Calculated properties

formula & case & functional & remark & result \\
\hline
amorphous InGaZnO$_{4}$ film surface with an areal OH density of 6.9/nm² & reaction [C6H6N]* + HfCl4 → Cl* + [C6H6N]HfCl3 at a full inhibitor layer of aniline (bound by aniline + OH* → C6H6N* + H2O; 4.3 per nm²), lateral cell area: 1.16 nm² & optB88-vdW//r2SCAN+rVV10 & not checked against measurements; one patch of a glass that a learned potential made; the slab has a lower form & apparent activation energy relative to the separated reactants 0.47 eV; transition-state energy relative to the adsorbed state 1.14 eV; reaction energy from the separated reactants to the adsorbed products 0.28 eV; reaction energy from the separated reactants to the separated products 0.45 eV \\
atomic F adsorbed on α-cristobalite SiO2(101) with 4.9 Si-H per nm² & coverage 0.61 per nm², reacted: on 1 Si, H came loose from the slab, and in the surface 1 Si-H bond opened & RPBE-D3//r2SCAN+rVV10 & not checked against measurements; other products may be lower & reactive adsorption energy from the gas (negative if exothermic) -2.70 eV \\